Simulation summary

Calculations on the attack of OH⁻(aq) that breaks the Ge–O bond of GeF<sub>3</sub>-OSi(OH)<sub>3</sub> (a cluster representing germanium silicate) (explicit solvation by 3 further H2O, 1 mol dm⁻³ etchant, by an associative mechanism) with ωB97M-V/SMD//B3LYP-D4 (remark: this method missed its lab check) yield a relative Gibbs energy of intermediate 5 (adduct, 25 °C, separated reactants = 0) of -111.8 kJ mol⁻¹, a G(TS6, Ge-O breaking) − G(separated reactants) at 25 °C of -109.1 kJ mol⁻¹ and a ΔG(separated reactants → product complex) at 25 °C of -127.3 kJ mol⁻¹.